Compound & Space group & Case & Method & Result \\
\hline
Pd5InAl2 & I4/mmm, No. 139 & wavelength: 633, thickness: 10 & GGA-PBEsol & CIELAB b* 11; C* (CIE L*C*h) 10.7; total solar absorptance of a smooth, flat surface 35 %; visible light transmittance of a film 10 nm thick 34 %; width of the photon-energy range with indefinite permittivity 0.00 eV; polarization contrast in reflectance at 633 nm 7 points \\
BeFe2O4 & Pnma & - & r2SCAN+U & MFP above which phonons contribute half of κL at 300 K from the Boltzmann transport equation with r²SCAN+U 59.6 nm; 4-phonon to total scattering rate ratio τ_4ph⁻¹/τ_tot⁻¹ for heat-carrying modes (phonon BTE, r2SCAN+U, 300 K) 4.8 % \\
Pb2SeS & R-3m, No. 166 & (10-17) surface plane & r2SCAN+rVV10 & surface formation energy 0.46 J m⁻² \\
CdZn4Se5 & I-4m2, No. 119 & - & AMSET without the carriers' screening of phonons (r2SCAN's bands fitted to HSE06's, with spin-orbit coupling) & fraction of electron scattering due to polar phonons in the pure crystal at 900 K 96 %; best-to-worst-axis S²σ ratio at 900 K from AMSET, at the electron concentration that maximizes the best-axis S²σ 1.0; maximum n-type power factor along the best axis at 900 K (AMSET) 5.0 μW/(cm K²); σ (AMSET, ne = 10¹⁹ cm⁻³, T = 900 K) 118 S/cm; AMSET carrier mobility at an n-type doping level of 10¹⁹ cm⁻³ and T = 900 K 74 cm2/V·s \\